First-principles data

When Ta4ScC5 (#87) is calculated with r²SCAN, the formation energy is -0.8 eV/atom. We ran r2SCAN+rVV10 on Zr2Na2P2O (#139) and found that its volume per atom is 20 Å³ per atom. We ran r²SCAN on NaAsF6 (#8) (remark: without LO-TO splitting) and found that its highest Γ-point phonon frequency is 680 cm^-1. When AlMg2SbTe2 (#44) (wavelength: 2090) is calculated with crystal optics for second-harmonic generation (r2SCAN+rVV10's bands, shifted to HSE06's gap), the 2090 nm birefringence is 0.065 and the shortest phase-matched second-harmonic wavelength is 883 nm. We ran HSE06, on the structure from r2SCAN on NaB2AsO6 (#43) and found that its high-frequency dielectric constant (HSE06) is 2.71. We ran HSE06 on BiPrO3 (#62) (remark: 4f levels left out) and found that its calculated Eg (direct) is 3.78 eV. When Mg2SnCN4 (#119) is calculated with HSE06, the calculated Eg (direct) is 3.17 eV, the ρ is 3.55 g cm⁻³ and the decomposition energy (negative if stable) is 62 meV atom⁻¹. We ran r2SCAN+rVV10 on InTlNa2Te4 (#121) and found that its ρ is 5.86 g cm⁻³ and its cohesive energy (E_coh) is 2.78 eV/atom.